Task: estimate the r2SCANh result for C6H4ClNO2 (space group No. 1).
Answer: calculated energy band gap 4.14 eV